Computed values

Task: estimate the PBEsol on r2SCAN geometries result for Al on Ti's site (0.3 Å outside the electrode's outer plane; nearest its centre are Al at 0.0 Å, O at 1.8 Å and N at 2.1 Å) in a stack of amorphous Ta2O5 between TiN(001) electrodes with 5.2 more O per nm² (remark: atoms' shifts narrowly missed their lab check; one small model of the interface).
Answer: initial-state Ti 2p binding-energy shift caused by the defect (one atom 3.1 Å from the defect's centre) 0.03 eV, initial-state Ti 2p binding-energy shift caused by the defect (mean over 4 atoms 3.2 Å from the defect's centre) 0.00 eV, initial-state O 1s binding-energy shift caused by the defect (one atom 3.3 Å from the defect's centre) -0.12 eV and initial-state Ta 4f binding-energy shift caused by the defect (one atom 3.5 Å from the defect's centre) -0.21 eV